Simulation summary

Crystal & Symmetry & Case & Theory & Remark & Result \\
\hline
Ru(0001)-p(2×2)-O (θ = 1/4, hcp sites) & - & C atom (bonded to O and W, and to 3 Ru of the surface; one of 3 alike) of intact adsorbed W(CO)6, coverage 0.99 per nm² & r2SCAN+rVV10 & at best metastable, as a reacted form is lower & C-O bond distance 1.24 Å; C-W bond distance 2.09 Å; shortest adsorbate–surface C–Ru distance 2.17 Å; longest C–Ru(surf) bond length 2.28 Å; perpendicular height above the outermost heavy atom of the adsorbate-free substrate 0.5 Å \\
alpha-quartz silica & P3$_2$21, no. 154 & carbon-for-oxygen substitution adjacent to a zirconium-for-silicon substitution, charge +2, C1 symmetry & HSE06 at r2SCAN's lattice & - & bond length r(C–O) in the defect centre 1.259 Å \\
bare monoclinic HfO2(-111) & - & C atom (in C5HF6O2; bonded to O and 2 C; one of 2 alike) of reacted hexafluoroacetylacetone (enol) (split into C5HF6O2 (on Hf) and H (on O)), coverage 0.76 per nm² & r2SCAN+rVV10 & other products may be lower & C-O bond distance 1.24 Å; minimum C–C bond length 1.41 Å; d$_{max}$(C–C) 1.55 Å; perpendicular height above the outermost heavy atom of the adsorbate-free substrate 2.0 Å \\
bare amorphous InGaZnO4 & - & C atom (bonded to O and W, and to O of the surface) of intact adsorbed W(CO)6, coverage 0.86 per nm² & r2SCAN+rVV10 & one small patch, and a learned potential made the glass; a bond of the surface opens & C-O bond distance 1.26 Å; C-W bond distance 2.28 Å; interatomic distance of the C-O bond (adsorbate to substrate) 1.31 Å; perpendicular height above the outermost heavy atom of the adsorbate-free substrate 0.2 Å \\
bare Co(0001) slab & - & C atom (in C5MoO5; bonded to O and Mo, and to Co of the surface) of reacted Mo(CO)6 (split into C5MoO5 (on Co) and CO (on Co)), coverage 1.19 per nm² & r2SCAN+rVV10 & other products may be lower & C-O bond distance 1.20 Å; C-Mo bond distance 1.95 Å; interatomic distance of the C-Co bond (adsorbate to substrate) 2.30 Å; perpendicular height above the outermost heavy atom of the adsorbate-free substrate 2.0 Å \\
bare RuAl(110) & - & C atom (in CO; bonded to O, and to Ru of the surface) of reacted Co(CO)3(NO) (split into C2CoNO3 (on Al and Ru) and CO (on Ru)), coverage 1.00 per nm² & r2SCAN+rVV10 & other products may be lower & C-O bond distance 1.15 Å; interatomic distance of the C-Ru bond (adsorbate to substrate) 1.87 Å; perpendicular height above the outermost heavy atom of the adsorbate-free substrate 2.0 Å \\
bare Ir(111) slab & - & C atom (in CO; bonded to O, and to Ir of the surface) of reacted COS (split into CO (on Ir) and S (on Ir)), coverage 0.98 per nm² & r2SCAN+rVV10 & other products may be lower & C-O bond distance 1.15 Å; interatomic distance of the C-Ir bond (adsorbate to substrate) 1.83 Å; perpendicular height above the outermost heavy atom of the adsorbate-free substrate 2.1 Å \\
bare Mo(110) slab & - & C atom (in CO; bonded to O, and to 3 Mo of the surface) of the adsorbed product of the step Ru(dmbd)(CO)3 → Ru(dmbd)(CO)2* + CO* (dmbd = 2,3-dimethylbutadiene), coverage 0.89 per nm² & r2SCAN+rVV10 & the product may have lower forms & C-O bond distance 1.28 Å; shortest adsorbate–surface C–Mo distance 1.97 Å; longest C–Mo(surf) bond length 2.36 Å; perpendicular height above the outermost heavy atom of the adsorbate-free substrate 1.4 Å \\
clean α-Al$_2$O$_3$(0001) slab & - & C atom (bonded to O, and to Al of the surface) of intact adsorbed CO, coverage 0.73 per nm² & r2SCAN+rVV10 & - & C-O bond distance 1.12 Å; interatomic distance of the C-Al bond (adsorbate to substrate) 2.15 Å; perpendicular height above the outermost heavy atom of the adsorbate-free substrate 2.3 Å \\
gaseous bis(acetylacetonato)platinum (Pt(acac)2) & - & C atom (bonded to O and 2 C; one of 4 alike), isolated molecule & r2SCAN+rVV10 & - & C-O bond distance 1.28 Å; minimum C–C bond length 1.40 Å; d$_{max}$(C–C) 1.50 Å \\
beta-gallium oxide & - & carbon-for-oxygen substitution adjacent to a calcium-for-gallium substitution, charge 0, at a 6-fold site of Ga and a 3-fold site of O, C1 symmetry & r2SCAN & - & bond length r(C–O) in the defect centre 1.431 Å; net spin magnetic moment 1 μB \\
bare Rh(111) & - & C atom (in C5O5W; bonded to O and W, and to Rh of the surface; one of 2 alike) of the adsorbed product of the step W(CO)5* → W(CO)4* + CO* (earlier: W(CO)6 dissociates at its bond to CO), coverage 1.01 per nm² & r2SCAN+rVV10 & the product may have lower forms & C-O bond distance 1.17 Å; C-W bond distance 2.19 Å; interatomic distance of the C-Rh bond (adsorbate to substrate) 2.01 Å; perpendicular height above the outermost heavy atom of the adsorbate-free substrate 2.2 Å \\